{"formula": "ZrAlTe", "sg": "No. 129", "xc": "the learned potential PET-MAD, at its own relaxed structure and not DFT's", "atomic volume predicted by a machine-learning interatomic potential [Å3/atom]": 22.39, "energy of formation ΔEf from a machine-learned interatomic potential [eV/atom]": -0.752, "energy above competing phases from a machine-learned potential [meV per atom]": 100}